Nb2BiO6 (C2/m) by HSE06 => electronic density of states near the Fermi level (within about 0.2 eV) 0.296 states/eV per atom
orthorhombic Co<sub>3</sub>Ni<sub>2</sub>GeSi<sub>4</sub> (#38) by r²SCAN => electronic density of states near the Fermi level (within about 0.2 eV) 0.586 states/eV per atom
cubic Y<sub>2</sub>AuCu (#225) by r²SCAN => electronic density of states near the Fermi level (within about 0.2 eV) 0.527 states/eV per atom, average electron speed at the Fermi level 4.942 10⁵ m/s, VRH shear modulus G 35.12 GPa, E<sub>Hill</sub> 92.76 GPa, single-crystal elastic constant C11 131.3 GPa, single-crystal elastic constant C12 63.67 GPa
hexagonal LaPd<sub>4</sub>Zn (#187) by GAM => electronic density of states near the Fermi level (within about 0.2 eV) 0.497 states/eV per atom, relative energy E<sub>rel</sub> (reference: Cmmm structure) 87.24 meV atom⁻¹